According to RPBE//rev-vdW-DF2, the reaction MoH2Cp2* → MoHCp2* + H* on Mo(321) precovered with 10.8 O per nm² (slab area 1.67 × 10⁻¹⁴ cm² per cell) (remark: no saddle, as the path falls straight to the products) has an energy of the proposed path's top relative to the gas-phase reactant of 1.19 eV.